Simulation summary

scandium sesquiselenide (Sc2Se3) (No. 148); LDA; direction-averaged hole mass m_h (harmonic mean) 0.266 m_0
Hf2GeSiO8 (No. 35); mTASK; direction-averaged hole mass m_h (harmonic mean) 2.067 m_0
Rb2HfBrI5 (No. 107); TASK (remark: doubtful); direction-averaged hole mass m_h (harmonic mean) 0.891 m_0
KMgBiBr6 (No. 149); AM05; direction-averaged hole mass m_h (harmonic mean) 2.908 m_0
CaIn2PbBr6 (R3); GGA-PBEsol; direction-averaged hole mass m_h (harmonic mean) 2.638 m_0; G_VRH 4.85 GPa; polycrystalline Young's modulus (Hill) 13.47 GPa; single-crystal elastic constant C11 30.68 GPa; single-crystal elastic constant C12 22.64 GPa
Ag2PbSiS2Se2 (Fmm2); TASK; direction-averaged hole mass m_h (harmonic mean) 0.649 m_0
Hf2ZrTiS4Se4 (C2/m); HSE06+D3(BJ); direction-averaged hole mass m_h (harmonic mean) 0.414 m_0
BeLi2Cl4 (No. 121); r²SCAN (remark: doubtful); direction-averaged hole mass m_h (harmonic mean) 3.094 m_0
Cd2GeSiN4 (I-4); r2SCAN+D3(BJ); direction-averaged hole mass m_h (harmonic mean) 1.086 m_0
InAlMo2O8 (No. 164); MVS (remark: doubtful); direction-averaged hole mass m_h (harmonic mean) 3.790 m_0
Bi2SbAsSe2Te4 (No. 6); TASK (remark: doubtful); direction-averaged hole mass m_h (harmonic mean) 0.268 m_0
Ba2SrIn4O9 (No. 155); MGGAC (remark: doubtful); direction-averaged hole mass m_h (harmonic mean) 1.871 m_0
BaSrCl4 (No. 123), 1 + 1 superlattice; LDA (remark: doubtful); direction-averaged hole mass m_h (harmonic mean) 0.980 m_0
InB2N2P (No. 119); vdW-DF2; direction-averaged hole mass m_h (harmonic mean) 0.272 m_0
In4S4TeSe (No. 44); LDA (remark: doubtful); direction-averaged hole mass m_h (harmonic mean) 0.568 m_0
SrGa4Se7 (No. 15); vdW-DF2 (remark: doubtful: the gap is so narrow that the bands may be inverted); direction-averaged hole mass m_h (harmonic mean) 1.194 m_0